formula  space group  theory  nearest neighbours (Pt–H) [Å]  nearest neighbours (Ag–H) [Å]  nearest neighbours (K–H) [Å]
KPtAgH6 (potassium platinum silver hydride)  P312  r²SCAN  1.65  2.08  2.59